Calculated properties

crystal & symmetry & case & functional & remark & result \\
\hline
SnAu4Ag4 & Imm2 & - & HSE12s & - & density of states within about 0.4 eV of the Fermi energy 0.229 states/eV per atom; energy of mixing ΔE_mix (reference states: Au8Sn and Ag8Sn, both in space group I4/mmm) -45.21 meV atom⁻¹ \\
Y8C3NS4 & R-3m & V_S (q = 0) (site 1 of 2), 32 atoms per supercell & HSE03 & - & density of states within about 0.4 eV of the Fermi energy 0.179 states/eV per atom \\
PtNbSi & Pnma & Cu_Pt, 1 out of 8 & DFT-HSE06 & - & density of states within about 0.4 eV of the Fermi energy 0.373 states/eV per atom \\
Mo3TaSi2Ge6 & Pm & - & r²SCAN+SOC & - & density of states within about 0.4 eV of the Fermi energy 0.209 states/eV per atom \\
PdRuZr4 & P4/mmm & V_Pd (q = 0), 24 atoms per supercell & DFT-r2SCAN & - & density of states within about 0.4 eV of the Fermi energy 0.817 states/eV per atom \\
Fe2ZrSr3O9 & P-3m1 & Rh_Fe, 1 out of 6 & DFT-r2SCAN & - & density of states within about 0.4 eV of the Fermi energy 0.115 states/eV per atom; spin polarization ratio near the Fermi energy -3.03 %; cell spin magnetic moment 19 μ_B; largest atomic spin magnetic moment 3.651 μ_B \\
SnIn4Mg7 & P-3m1 & V_In (q = 0) (site 1 of 2), 48 atoms per supercell & DFT (LDA) & - & density of states within about 0.4 eV of the Fermi energy 0.381 states/eV per atom \\
Ge5Si7C4 & P1 & - & BEEF-vdW & - & density of states within about 0.4 eV of the Fermi energy 0.117 states/eV per atom \\
HgBiAs & P3m1 & neutral Hg vacancy, 27-atom cell & DFT-PBEsol & - & density of states within about 0.4 eV of the Fermi energy 0.304 states/eV per atom \\
Sn4Si4C3Ge5 & P1 & - & optPBE-vdW & - & density of states within about 0.4 eV of the Fermi energy 0.098 states/eV per atom \\
Ga4AgSr2Ge3 & C222 & Si_Ga (site 2 of 3), 1 out of 12 & DFT-PBEsol & - & density of states within about 0.4 eV of the Fermi energy 0.330 states/eV per atom \\
Zr3FeAl3Si2 & P31m & - & DFT-PBEsol & - & density of states within about 0.4 eV of the Fermi energy 0.653 states/eV per atom \\
CoLaC & P4_2/mmc & - & DFT-HSE06 & - & density of states within about 0.4 eV of the Fermi energy 0.403 states/eV per atom \\
α-Cr2Ti & - & Mn_Cr, 1 out of 16 & DFT-HSE06 & - & density of states within about 0.4 eV of the Fermi energy 0.385 states/eV per atom \\
Ba2Pd6BSb & C2/m & neutral B-on-Pd antisite, 30-atom cell & DFT-r2SCAN & - & density of states within about 0.4 eV of the Fermi energy 0.438 states/eV per atom \\
barium monosilicide & Pnma & - & DFT-HSE06 & - & density of states within about 0.4 eV of the Fermi energy 0.229 states/eV per atom \\
Ir3La2MgGe4 & C222 & Pb_Ge (site 1 of 3), 1 out of 12 & DFT-HSE06 & - & density of states within about 0.4 eV of the Fermi energy 0.439 states/eV per atom \\
IrGe4 & C2/c & - & HISS & - & density of states within about 0.4 eV of the Fermi energy 0.243 states/eV per atom \\
ZrY4N5 & I4/m & Zr_Y (q = 0), 30 atoms per supercell & HISS & - & density of states within about 0.4 eV of the Fermi energy 0.154 states/eV per atom \\
Zr6B2CS3 & P-1 & - & DFT-r2SCAN & - & density of states within about 0.4 eV of the Fermi energy 0.312 states/eV per atom \\
TiZrTe4 & P2/m & Na_Zr, 1 out of 4 & SCAN+rVV10 & - & density of states within about 0.4 eV of the Fermi energy 0.387 states/eV per atom \\
A15 Cr3Ge & - & Au_Cr, 1 out of 24 & DFT-PBEsol & - & density of states within about 0.4 eV of the Fermi energy 0.844 states/eV per atom \\
La4CaTe5 & I4/mmm & V_La (q = 0) (site 1 of 2), 50 atoms per supercell & HSE03 & - & density of states within about 0.4 eV of the Fermi energy 0.415 states/eV per atom \\
NbNaRb2OF5 & I4mm & - & DFT-r2SCAN & doubtful: the average over energy may be far from the value at the Fermi level itself, and can even change the other way & density of states within about 0.4 eV of the Fermi energy 0.281 states/eV per atom \\